First-principles data

## wurtzite AlN, complex of calcium at the aluminum position and magnesium at the aluminum position, charge +1, spin 3/2, about Cs symmetry, nucleus: Al with 4 N at 1.85 to 1.95 Å, 4.08 Å from the atom with the most spin, mean of 2 alike
PBEsol on HSE06 geometries results
remark: a state with opposed spins is lower; the ground state is unsure
²⁷Al C<sub>Q</sub>: 9.28 MHz
Voronoi spin population of the atom: 0.002 electrons